Al1 N6 Sc5 in No. 155 by PET-OMAD-S (machine-learned potential) => formation energy -1.8 eV/atom